{"compound": "Pt13In9", "space_group": "C2/m, monoclinic", "system": "r2SCAN-relaxed structure, b < c < a", "method": "DFT-PBEsol", "vF (Fermi-surface average) [×10⁵ m/s]": 4.97}
{"compound": "hcp Cd", "space_group": "P63/mmc", "system": "r2SCAN structure", "method": "LAK", "vF (Fermi-surface average) [×10⁵ m/s]": 15.9}
{"compound": "Lu5Au2Te2", "space_group": "Cmce, orthorhombic", "system": "r2SCAN-relaxed structure, b < c < a", "method": "DFT-r2SCAN", "remark": "without dispersion, so weakly bound layers or chains may lie too far apart", "vF (Fermi-surface average) [×10⁵ m/s]": 1.90}
{"compound": "LiCu2Si", "space_group": "Fm-3m, cubic", "system": "cell and coordinates from the r²SCAN meta-GGA", "method": "DFT-HSE06", "vF (Fermi-surface average) [×10⁵ m/s]": 13.1}
{"compound": "LuAlB4", "space_group": "Pbam, orthorhombic", "system": "r2SCAN cell and atomic positions, with b > a > c", "method": "LAK", "vF (Fermi-surface average) [×10⁵ m/s]": 8.15}
{"compound": "LuTl3", "space_group": "Pm-3m", "system": "r2SCAN structure", "method": "DFT-r2SCAN", "vF (Fermi-surface average) [×10⁵ m/s]": 10.6}
{"compound": "Y2Ir3Si5", "space_group": "Ibam, orthorhombic", "system": "r2SCAN cell and atomic positions, with b > a > c", "method": "DFT-HSE06", "vF (Fermi-surface average) [×10⁵ m/s]": 4.39}
{"compound": "mitrofanovite Pt3Te4", "system": "cell and coordinates from the r²SCAN meta-GGA", "method": "DFT-PBEsol", "remark": "without dispersion, so weakly bound layers or chains may lie too far apart", "vF (Fermi-surface average) [×10⁵ m/s]": 7.19}
{"compound": "hcp Mg", "space_group": "P63/mmc", "system": "r2SCAN structure", "method": "DFT-HSE06", "vF (Fermi-surface average) [×10⁵ m/s]": 12.6}
{"compound": "Y3Ni6Al2", "space_group": "Im-3m, cubic", "system": "cell and coordinates from the r²SCAN meta-GGA", "method": "DFT-HSE06", "vF (Fermi-surface average) [×10⁵ m/s]": 3.37}
{"compound": "Pd3Pb2Se2", "space_group": "R-3m", "system": "r2SCAN structure", "method": "LAK", "vF (Fermi-surface average) [×10⁵ m/s]": 3.77}
{"compound": "Hg", "space_group": "P6/mmm", "system": "r2SCAN structure", "method": "r2SCAN + spin-orbit coupling", "remark": "the lattice has imaginary phonons at 295 K in one or more functionals", "vF (Fermi-surface average) [×10⁵ m/s]": 11.8}
{"compound": "SrAl2H2", "space_group": "P-3m1, trigonal", "system": "cell and coordinates from the r²SCAN meta-GGA", "method": "LAK", "remark": "its Fermi surface is small, so slight doping could change this greatly", "vF (Fermi-surface average) [×10⁵ m/s]": 4.90}
{"compound": "Sc2RuSi2", "space_group": "C2/m, monoclinic", "system": "r2SCAN-relaxed structure, b < c < a", "method": "DFT-r2SCAN", "vF (Fermi-surface average) [×10⁵ m/s]": 2.48}
{"compound": "Y4Rh9Si5", "space_group": "R-3m", "system": "r2SCAN structure", "method": "r2SCAN + spin-orbit coupling", "vF (Fermi-surface average) [×10⁵ m/s]": 4.37}
{"compound": "211 MAX phase V2AlC", "system": "cell and coordinates from the r²SCAN meta-GGA", "method": "DFT-HSE06", "vF (Fermi-surface average) [×10⁵ m/s]": 4.87}
{"compound": "LaNi4B", "space_group": "P6/mmm, hexagonal", "system": "cell and coordinates from the r²SCAN meta-GGA", "method": "DFT-HSE06", "vF (Fermi-surface average) [×10⁵ m/s]": 5.45}
{"compound": "NbPdSi", "space_group": "Pnma", "system": "r2SCAN structure, axes b < a < c", "method": "LAK", "vF (Fermi-surface average) [×10⁵ m/s]": 3.07}
{"compound": "Ca2Ni12As7", "space_group": "P-6", "system": "r2SCAN structure", "method": "LAK", "vF (Fermi-surface average) [×10⁵ m/s]": 2.44}
{"compound": "BaAg2Ge2", "space_group": "I4/mmm", "system": "r2SCAN structure", "method": "DFT-PBEsol", "vF (Fermi-surface average) [×10⁵ m/s]": 8.26}
{"compound": "MgNi2P", "space_group": "Pnma, orthorhombic", "system": "structure relaxed with r2SCAN, axes chosen so that a > b > c", "method": "DFT-r2SCAN", "vF (Fermi-surface average) [×10⁵ m/s]": 3.24}
{"compound": "LuCuSn", "space_group": "P63mc", "system": "r2SCAN structure", "method": "DFT-r2SCAN", "vF (Fermi-surface average) [×10⁵ m/s]": 6.47}
{"compound": "ZrPd2", "space_group": "I4/mmm, tetragonal", "system": "cell and coordinates from the r²SCAN meta-GGA", "method": "r2SCAN + spin-orbit coupling", "remark": "the lattice has imaginary phonons at 295 K in one or more functionals", "vF (Fermi-surface average) [×10⁵ m/s]": 5.18}
{"compound": "AuBe5", "space_group": "F-43m, cubic", "system": "cell and coordinates from the r²SCAN meta-GGA", "method": "LAK", "vF (Fermi-surface average) [×10⁵ m/s]": 9.48}